First-principles data

Q: What does PBEsol give for Si: the Si(001) surface with 2 Br and 1 H added, and 2 Si removed, structure 627d2a?
A: The E_rel (start = 0) is -2.91 eV.